deposition of W(s) from WF6(g) and 3/2 CH3OH(g), releasing 3/2 CO(g) and 6 HF(g) / CCSD(T) with measured sublimation enthalpies / reaction enthalpy at 298 K: 3.17 eV
β-Si3N4(0001) with 6.0 NH2/nm² and 6.0 NH/nm², band of the symmetric Si-N stretch of N bonded to Hf and two Si (mixed with the Si-N stretch of NH bonded to Hf and Si; one mode per cell) at the reacting site after the step N-H* + N-Hf(NH2)3* → (N)2Hf(NH2)2* + NH3 (earlier: HfCl4 binds at N-H and loses Cl as HCl, then NH3 replaces the grafted group's Cl with NH2, releasing HCl (three times)), supercell cross-section 1.5 nm² / DFT (PBEsol) (remark: not checked against measurements; the product may have lower forms; rough, from few k-points) / IR band intensity per simulation cell (sum over both field directions parallel to the surface): 230 km/mol
adsorbate-free Ru(0001), band of the rock of CH3 bonded to N (mixed with the antisymmetric N-C stretch of CH3 bonded to N; the 3rd highest in wavenumber of 3 such; 2 modes per cell) at the reacting site after the step SiMe3* → SiMe2* + Me* (earlier: SiMe3(NMe2) dissociates at its bond to NMe2), supercell cross-section 1.0 nm² / rev-vdW-DF2 (remark: not checked against measurements; the product may have lower forms) / IR intensity per cell with the field normal to the surface: 0.0 km/mol
tantalum mononitride [P-62m, #189], ε structure, uniaxial tensile stress in the [2-1-10] direction / r2SCAN meta-GGA / interatomic distance of the most elongated Ta-N neighbor pair at 12.5% strain in tension: 2.230 Å / interatomic distance of the most elongated Ta-N neighbor pair at 15% strain in tension: 2.287 Å / interatomic distance of the most elongated Ta-N neighbor pair at 17.5% strain in tension: 2.364 Å / interatomic distance of the most elongated Ta-N neighbor pair at 19% strain in tension: 2.460 Å / interatomic distance of the most elongated Ta-N neighbor pair at 19.6% strain in tension: 2.495 Å / interatomic distance of the most elongated Ta-N neighbor pair at 20% strain in tension: 2.521 Å
amorphous In-Zn oxide (In:Zn = 2:1), hydroxyl's O at interstitial H (charge +1) / LAK with a full core hole on r²SCAN geometries (remark: such values missed their lab check; a learned potential made the glass; some sites aren't minima in HSE06; some sites include a lasting rearrangement of the glass) / arithmetic mean of the oxygen K-edge onsets of the 10 sites whose bonding environment is 3 In (defined at 0.25 Mb, 1 eV spectral broadening, energy axis calibrated with the measured ZnO peak): 533.44 eV / O K-edge XANES onset at 0.25 Mb (mean of the 3 sites with 1 In and 1 Zn nearest neighbours, broadened by 1 eV, energy scale aligned to the measured ZnO peak): 532.89 eV / O K-edge XANES onset at 0.25 Mb (mean of the 4 sites with 1 In and 2 Zn nearest neighbours, broadened by 1 eV, energy scale aligned to the measured ZnO peak): 533.43 eV / O K-edge NEXAFS centroid position (528 to 548 eV, broadened by 1 eV, energy axis calibrated on the experimental ZnO peak, mean of 32 absorbing sites): 539.26 eV / lowest O K-edge XAS centroid among 32 sites (528–548 eV window, 1 eV broadening, aligned to the experimental peak of ZnO): 538.78 eV / O K-edge absorption centroid (528–548 eV, 1 eV broadening, calibrated to the measured ZnO peak, maximum over 32 sites): 539.69 eV
zircon-type hafnium orthosilicate, Ge on the Hf site, net magnetization 1 μB (q = +1), 0 μB (q = 0) / HSE06 + one-dimensional multiphonon theory (remark: from an extrapolated curve; other routes probably dominate; such values missed their lab check badly, and real capture can be far faster) / σp (direct multiphonon, 300 K, q = 0): 3e-18 cm² / σp (direct multiphonon, 150 K, q = 0): 3.5e-18 cm² / σp (direct multiphonon, 450 K, q = 0): 2.9e-18 cm² / direct multiphonon hole capture coefficient at 300 K for the defect in charge state 0: 1.9e-11 cm³/s / local Arrhenius activation energy of the cross-section for capturing a hole at charge 0, near 300 K: 0.00 eV
amorphous SiO2 with 1.4 free OH per nm², one impact of a neutral 25 eV Ne atom, incident along the normal, on a line that passes 0.34 Å from O 0.6 Å below the top and 1.46 Å from Si 1.2 Å below the top, slab at 0 K, depths below the host's highest atom, negative above it / r²SCAN molecular dynamics (remark: the total energy wasn't well conserved; one trajectory, not a mean; a learned potential made the glass) / slab kinetic energy at 41.5 fs: 7.32 eV / slab kinetic energy at 53.5 fs: 5.19 eV / slab kinetic energy at 101.5 fs: 5.52 eV / slab kinetic energy at 152.5 fs: 5.96 eV / slab kinetic energy at 246.5 fs: 8.04 eV / slab kinetic energy at 324.9 fs: 7.73 eV
single Zr adatom at a close-packed step of Cu(100) / transition-state theory on PBEsol with r²SCAN+rVV10's prefactor (remark: the same calculation in r2SCAN+rVV10 missed its lab check on barriers; the adatom is metastable, as it's lower once it enters or rearranges the surface; the prefactor is assumed, and may be tenfold off) / push-out rate per path for descending the step at 25 °C: 3e+08 s⁻¹ / push-out rate per path for descending the step at 100 °C: 1.9e+09 s⁻¹ / push-out rate per path for descending the step at 250 °C: 1.5e+10 s⁻¹ / push-out rate per path for descending the step at 400 °C: 4.9e+10 s⁻¹